HSE06 hybrid DFT run on SrAu2Al2 (No. 139), (100) surface plane, 6.5 Å thick finished: calculated energy gap = 0.00 eV
HSE06 hybrid DFT run on CuGa2AsSe2 (No. 36), (010) surface plane, 10.3 Å thick finished: calculated energy gap = 1.64 eV
DFT (PBEsol) run on Ni6In2Sn3Sb (No. 25) finished: calculated energy gap = 0.00 eV
HSE06+D3 run on Hf3S4SeTe (Cm), sheet, 2 layers finished: calculated energy gap = 0.72 eV
HSEsol run on InAlS2 (No. 5), (100) surface plane, 5.0 Å thick finished: calculated energy gap = 3.41 eV
HISS run on strontium hexafluorogermanate (SrGeF6) (No. 225), (110) surface plane, 14.9 Å thick finished: calculated energy gap = 8.12 eV
HSE12s run on BiIn3Sb2Te9 (No. 8) finished: calculated energy gap = 0.36 eV
HSE06 hybrid DFT run on ScTaCo2Bi2 (No. 31), (100) surface plane, 4.3 Å thick finished: calculated energy gap = 0.77 eV
HSE12s run on V5Al (No. 65), (100) surface plane, 4.3 Å thick finished: calculated energy gap = 0.00 eV
HISS+SOC run on ScPtNiGa (No. 186), (10-10) surface plane, 7.2 Å thick finished: calculated energy gap = 0.00 eV
r2SCAN+SOC run on Sr4Au6AlGa (No. 42) finished: calculated energy gap = 0.00 eV
HSE06 hybrid DFT run on Li2Al2SeTe3 (C2) finished: calculated energy gap = 3.17 eV